Computed values

## SrPd₄Bi₁₂ (space group Im3̄)
r2SCAN+rVV10 results
mean Bader basin volume (Sr): 22.1 Å³
mean Bader basin volume (Pd): 21.1 Å³
mean Bader basin volume (Bi): 31.6 Å³

## La2MgRh3Ge4 (space group P-4m2)
DFT-r2SCAN results
nearest neighbours (Rh–Ge): 2.47 Å
nearest neighbours (Mg–Ge): 2.64 Å
nearest neighbours (La–Ge): 3.29 Å

## SrAg₂Si₂ (space group P4/nmm)
DFT-r2SCAN results
colour CIELAB (L*): 79
colour CIELAB (a*): 1
colour CIELAB (b*): 27
colour CIELAB (C*): 27

## Hf₂AgC (space group Cmcm)
DFT-r2SCAN results
resistivity times mean free path along worst axis: 34.2 ×10⁻¹⁶ Ω m²

## Y₂Pt₃Ge (space group R3̄m)
DFT-r2SCAN results
mean Bader charge (Y): 1.72 e
mean Bader charge (Pt): -1.15 e
mean Bader charge (Ge): 0.02 e

## TiNbPdZn (space group P4mm)
DFT-r2SCAN results
states at the Fermi level: 0.75 per eV per atom

## CrAsS₄ (space group C2/m)
r2SCAN+rVV10 results
formation energy: -0.45 eV/atom

## TlGaOSe (space group Pca21)
r2SCAN+rVV10 results
nearest neighbours (Ga–O): 1.89 Å
nearest neighbours (Ga–Se): 2.30 Å
nearest neighbours (Tl–Se): 2.98 Å

## C26H18I2N2Pd (space group P-1)
r2SCAN+rVV10 results
electrons per atom (filled shells, C 2p): 2.8
band centre from the valence band top (filled shells, C 2p): -5.12 eV
electrons per atom (filled shells, I 5p): 5.4
band centre from the valence band top (filled shells, I 5p): -0.95 eV

## CsSnSbF₆ (space group P3)
DFT-r2SCAN results
electron effective mass: 1.20 m_e

## NiGaAlO₄ (space group Imma)
r2SCAN+U results
elastic constant (C44): 137 GPa
elastic constant (C55): 127 GPa
elastic constant (C66): 73.0 GPa

## Ca₂YbTe₃ (space group P3̄m1)
r2SCAN+rVV10 results
formation energy: -1.89 eV/atom